When orthorhombic AgSbS$_2$ (silver antimony sulfide) (Pnma) is calculated with r2SCAN+D3(BJ), the ρ$_{calc}$ is 5.262 g/cc, the avg. NN distance r$_{NN}$ is 2.469 Å, the lattice parameter a is 6.195 Å, the b lattice parameter is 3.854 Å, the c-axis lattice parameter is 15.53 Å and the average nearest-neighbor distance at the 4-coordinate Ag site is 2.552 Å. In the lab, AgSbS2 (miargyrite, C2/c) shows a density of 5.25 g/cm³ (specific gravity of mineral).